Calculated properties

r²SCAN run on orthorhombic LaPSe (Pnma), neutral lanthanum-site vacancy (VLa), 24-atom cell finished: mean outward NN displacement Δr around the defect = -0.012 angstrom, maximum displacement of a host atom from its unrelaxed position = 0.617 angstrom
r²SCAN run on cubic TiW2 (Fd-3m), neutral tungsten-site vacancy (VW), 24-atom cell finished: mean outward NN displacement Δr around the defect = -0.164 angstrom, maximum displacement of a host atom from its unrelaxed position = 0.182 angstrom
PBEsol run on Fe9Pt2Ni (P4/mmm), neutral Fe-on-Pt antisite, 48-atom cell finished: mean outward NN displacement Δr around the defect = -0.041 angstrom, maximum displacement of a host atom from its unrelaxed position = 0.061 angstrom
r²SCAN run on RuPd7 (Fm-3m), neutral Pd vacancy (next to 12 Pd), 32-atom cell finished: mean outward NN displacement Δr around the defect = -0.041 angstrom, maximum displacement of a host atom from its unrelaxed position = 0.041 angstrom
r²SCAN run on rhombohedral GeSn (R3m), neutral germanium-site vacancy (VGe) (site 1 of 7), 42-atom cell finished: mean outward NN displacement Δr around the defect = -0.429 angstrom, maximum displacement of a host atom from its unrelaxed position = 1.484 angstrom
r²SCAN run on orthorhombic MoRh2W (Pmm2), neutral tungsten-site vacancy (VW), 32-atom cell finished: mean outward NN displacement Δr around the defect = -0.034 angstrom, maximum displacement of a host atom from its unrelaxed position = 0.106 angstrom
r²SCAN run on In2Al2AsSb3 (P1), neutral Al-on-As antisite, 32-atom cell finished: mean outward NN displacement Δr around the defect = 0.029 angstrom, maximum displacement of a host atom from its unrelaxed position = 0.156 angstrom
r²SCAN run on orthorhombic Al2CuNi2Ti (Amm2), neutral copper on the titanium site (CuTi), 24-atom cell finished: mean outward NN displacement Δr around the defect = -0.001 angstrom, maximum displacement of a host atom from its unrelaxed position = 0.089 angstrom
r²SCAN run on tetragonal AsIn4Sb3 (I-42m), neutral arsenic-site vacancy (VAs), 32-atom cell finished: mean outward NN displacement Δr around the defect = -0.281 angstrom, maximum displacement of a host atom from its unrelaxed position = 0.291 angstrom
r²SCAN run on SrNb6Sn6 (P6/mmm), neutral Nb-on-Sn antisite (site 3 of 3), 26-atom cell finished: mean outward NN displacement Δr around the defect = -0.035 angstrom, maximum displacement of a host atom from its unrelaxed position = 0.286 angstrom
r²SCAN run on orthorhombic As7Ga8P (Cmm2), neutral gallium-site vacancy (VGa) (site 3 of 4), 32-atom cell finished: mean outward NN displacement Δr around the defect = -0.172 angstrom, maximum displacement of a host atom from its unrelaxed position = 0.223 angstrom
r²SCAN run on rhombohedral Rh3SiY2 (R-3m), neutral silicon on the rhodium site (SiRh), 24-atom cell finished: mean outward NN displacement Δr around the defect = -0.005 angstrom, maximum displacement of a host atom from its unrelaxed position = 0.150 angstrom
PBEsol run on LaRh2CoB (P4/mmm), neutral Co-on-La antisite, 30-atom cell finished: mean outward NN displacement Δr around the defect = -0.191 angstrom, maximum displacement of a host atom from its unrelaxed position = 0.238 angstrom
r²SCAN run on Zr2GaSb3 (P-4m2), neutral Ga-on-Zr antisite, 24-atom cell finished: mean outward NN displacement Δr around the defect = 0.050 angstrom, maximum displacement of a host atom from its unrelaxed position = 0.188 angstrom
r²SCAN run on In3Ga4AlSb8 (Cm), neutral Ga vacancy (site 4 of 4), 48-atom cell finished: mean outward NN displacement Δr around the defect = -0.183 angstrom, maximum displacement of a host atom from its unrelaxed position = 0.267 angstrom
r²SCAN run on tetragonal CoIr3La2Si4 (P-4m2), neutral silicon-site vacancy (VSi) (next to 2 Co, 2 Ir and 1 Si), 30-atom cell finished: mean outward NN displacement Δr around the defect = 0.048 angstrom, maximum displacement of a host atom from its unrelaxed position = 0.117 angstrom
r²SCAN run on CaIn3 (P63/mmc), neutral Ca vacancy, 24-atom cell finished: mean outward NN displacement Δr around the defect = -0.140 angstrom, maximum displacement of a host atom from its unrelaxed position = 0.158 angstrom
r²SCAN run on tetragonal zinc diarsenide (ZnAs2) (I4122), neutral zinc-site vacancy (VZn), 24-atom cell finished: mean outward NN displacement Δr around the defect = 0.089 angstrom, maximum displacement of a host atom from its unrelaxed position = 0.110 angstrom
r²SCAN run on tetragonal Al4AsPSb2 (I-4), neutral arsenic-site vacancy (VAs), 40-atom cell finished: mean outward NN displacement Δr around the defect = -0.250 angstrom, maximum displacement of a host atom from its unrelaxed position = 0.387 angstrom
r²SCAN run on tetragonal Al2CaPdPt (P4/nmm), neutral calcium-site vacancy (VCa), 40-atom cell finished: mean outward NN displacement Δr around the defect = -0.020 angstrom, maximum displacement of a host atom from its unrelaxed position = 0.080 angstrom
r²SCAN run on triclinic Ge5Sn2 (P1), neutral tin-site vacancy (VSn) (site 2 of 4), 28-atom cell finished: mean outward NN displacement Δr around the defect = -0.424 angstrom, maximum displacement of a host atom from its unrelaxed position = 0.556 angstrom
r2SCAN+D3(BJ) run on monoclinic PtSSe3Zr (Pm), neutral platinum on the zirconium site (PtZr), 24-atom cell finished: mean outward NN displacement Δr around the defect = -0.151 angstrom, maximum displacement of a host atom from its unrelaxed position = 0.380 angstrom
PBEsol run on triclinic FeLa2O6Sc (P-1), neutral lanthanum-site vacancy (VLa), 30-atom cell (remark: not the ground state) finished: mean outward NN displacement Δr around the defect = 0.315 angstrom, maximum displacement of a host atom from its unrelaxed position = 0.660 angstrom
r²SCAN run on Al3PSb2 (P3m1), neutral Al vacancy (site 2 of 6), 36-atom cell finished: mean outward NN displacement Δr around the defect = -0.014 angstrom, maximum displacement of a host atom from its unrelaxed position = 0.526 angstrom
r²SCAN run on Cu2ZnGeS2Se2 (Fmm2), neutral Cu-on-S antisite, 40-atom cell finished: mean outward NN displacement Δr around the defect = 0.119 angstrom, maximum displacement of a host atom from its unrelaxed position = 0.387 angstrom
r²SCAN run on tetragonal BiInMg14 (P4/mmm), neutral indium on the magnesium site (InMg) (site 3 of 5), 32-atom cell finished: mean outward NN displacement Δr around the defect = 0.019 angstrom, maximum displacement of a host atom from its unrelaxed position = 0.094 angstrom
PBEsol run on triclinic Ga6InSb7 (P1), neutral gallium-site vacancy (VGa) (site 4 of 6), 28-atom cell finished: mean outward NN displacement Δr around the defect = -0.338 angstrom, maximum displacement of a host atom from its unrelaxed position = 0.408 angstrom
r²SCAN run on trigonal As2CuHf6 (P31m), neutral hafnium-site vacancy (VHf) (11-fold site), 27-atom cell finished: mean outward NN displacement Δr around the defect = -0.038 angstrom, maximum displacement of a host atom from its unrelaxed position = 0.202 angstrom
r²SCAN run on tetragonal BaBi2Pd4 (P42/mnm), neutral bismuth-site vacancy (VBi), 28-atom cell finished: mean outward NN displacement Δr around the defect = 0.113 angstrom, maximum displacement of a host atom from its unrelaxed position = 1.536 angstrom
r²SCAN run on tetragonal Cl5FRb2Re (I4mm), neutral rhenium-site vacancy (VRe), 36-atom cell (remark: doubtful: the result may have an error that comes from the set-up or the analysis) finished: mean outward NN displacement Δr around the defect = 0.556 angstrom
r²SCAN run on tetragonal Al2As5In3 (I-4m2), neutral arsenic-site vacancy (VAs) (next to 4 In), 30-atom cell finished: mean outward NN displacement Δr around the defect = -0.293 angstrom, maximum displacement of a host atom from its unrelaxed position = 0.481 angstrom
r²SCAN run on tetragonal Mo2TaW5 (I4/mmm), neutral tungsten on the molybdenum site (WMo), 32-atom cell finished: mean outward NN displacement Δr around the defect = 0.002 angstrom, maximum displacement of a host atom from its unrelaxed position = 0.002 angstrom